According to r2SCAN+rVV10, CoCp2 adsorbed on hydroxylated bixbyite Y2O3(111), with 3.1 bridging OH per nm² (coverage 0.52 per nm², intact) has a shortest bond length between an C atom of the adsorbate and an Y atom of the surface of 2.98 Å, a largest change in cobalt-carbon bond length on adsorption of -0.042 Å and a largest change in d(C–C) from the free to the adsorbed molecule of 0.013 Å.